crystal & space group & functional & remark & result \\
\hline
CdZrO$_3$ (cadmium zirconate) & Pnma & PBEsol & - & lowest optical phonon at the zone centre (negative if imaginary) -35.70 cm⁻¹; mean electronic relative permittivity 5.477; long-wavelength refractive index (mean over directions) 2.340 \\
LuInNb$_2$O$_8$ & Cm & HSE06+BSE & doubtful & binding energy of the lowest direct exciton 1.277 eV; energy of the lowest bright exciton 4.372 eV; refractive index at 589 nm with excitons 2.090 \\